First-principles data

compound & symmetry & case & method & remark & result \\
\hline
gas-phase reaction Ag(guan) → Ag + guan & - & guan: N,N'-diisopropyl-2-dimethylamidoguanidinato & a collision-limit estimate on CCSD(T)//PBE0-D3(BJ) & not checked against measurements; the program warned about an electronic state & log10 of the upper-bound first-order rate constant (s⁻¹) in the high-pressure limit at 200 °C -7.5; log10 of the upper-bound first-order rate constant (s⁻¹) in the high-pressure limit at 300 °C -3.3; log10 of the upper-bound first-order rate constant (s⁻¹) in the high-pressure limit at 400 °C -0.3 \\
methylated amorphous SiO2 (a model of SiOCH), with 2.8 Si-CH3 and 1.4 OH per nm² & - & reaction OH* + PhSH → SPh* + H2O (PhSH = benzenethiol), 1.45 nm² cell & ωB97M-V//r²SCAN+rVV10 & not checked against measurements; one patch of a glass that a learned potential made; the slab may have a lower form & reaction energy from the separated reactants to the adsorbed products 0.12 eV; ΔE_rxn (separated reactants → separated products) 0.46 eV; reaction energy from the separated reactants to the separated products, with the surface annealed 0.22 eV; energy required to desorb the gaseous product 0.34 eV \\
a-InGaZnO₄ (low density, 5.24 g/cc) & - & O atom (bonded to 1 In, 1 Ga and 1 Zn; 2.89 Å from the defect) at interstitial H (charge -1; as H on metal; nearest metals Ga at 1.6 Å, Ga at 1.8 Å, Ga at 2.6 Å, Zn at 2.7 Å and Zn at 3.4 Å) & LAK on r²SCAN geometries & such values missed their lab check; a learned potential made the glass; usually not the lowest form at this charge & nuclear quadrupole coupling constant C_Q of ¹⁷O 5.10 MHz \\
non-crystalline HfO₂ with 6.7 surface OH groups per square nanometer & - & reaction O-H* + Ru(dmpd)2 → O-Ru(dmpd)* + Hdmpd (Ru(dmpd)2 = bis(2,4-dimethylpentadienyl)ruthenium), 1.19 nm² periodic slab, gas held at 10 Pa & transition-state theory on HSE06-D3(BJ)//r²SCAN+rVV10 & r2SCAN+rVV10 missed its lab check on sticking probabilities; an approximate top, which may be no true saddle; one patch of a glass that a learned potential made; the saddle may be that of another motion & Arrhenius parameter E_a for the rate constant from the adsorbed state at 250 °C 1.68 eV; log10(k/s⁻¹) from the adsorbed state at 250 °C -3.7; lg(k_rev/s⁻¹), T = 250 °C 9.8; log10 of the reaction probability per impingement at T = 250 °C -6.1 \\
Mo & Im-3m & W on Mo's site at the 1/2⟨111⟩ screw dislocation, Burgers vector 1/2⟨111⟩, line along ⟨111⟩, one defect per 8.1 Å of line & PBEsol & the same calculation in r2SCAN missed its lab check in other metals; only the best place tried, as it's hardly bound or is repelled & defect–dislocation interaction energy, with attraction counted as positive 0.00 eV \\
hcp-Ru Σ7 (0001) twist GB with Cu at the boundary & - & substituted for Ru, areal solute concentration 0.75 atoms/nm² & r²SCAN + Landauer transport & this method missed its lab check on pure metals' clean boundaries; may not be converged & RA_doped − RA_clean 0.007 fΩ m²; RA product 0.634 fΩ m²; ⟨R⟩, average electron reflection probability 51.7 %; G/A (Landauer) 0.8148 ×10¹⁵ S/m² \\
F_ad on the S-terminated surface of free-standing monolayer MoSSe (Janus 2H) & - & - & HSE06 & - & upper limit of the stable charge-state range 1 e; minimum stable defect charge q_min -1 e \\